Within r2SCAN+rVV10, a vacant O site near the amorphous Al$_{2}$O$_{3}$/monolayer WSe$_{2}$ interface (4.3 Å deep in the a-Al$_{2}$O$_{3}$ layer measured from interface 2, bonded to 3 Al) (remark: one site in one model; shallow levels aren't counted; includes a wider rearrangement of the stack; the defect moves or rebonds away from this site; a lower structure may be missing) is found to have a stable charge across the gap of monolayer WSe2 of 2 e.